First-principles data

hydroxylated α-cristobalite SiO2(101) surface with a single-silanol density of 4.9 OH/nm², etch step (*O)SiF3 + HF(g) + HF(g) → *OH + HF(g) + SiF4(g) (HF breaking the last Si-O back bond, with a second HF as the proton's relay; once the site has reacted with 2 HF), A = 1.63 nm² per surface cell by ωB97M-V//r²SCAN+rVV10 (remark: r2SCAN+rVV10 missed its lab check on barriers; a higher saddle may lie on the way; the saddle covers only a later part of the step; the saddle covers only part of the step) => reverse reaction barrier with the products still adsorbed 1.13 eV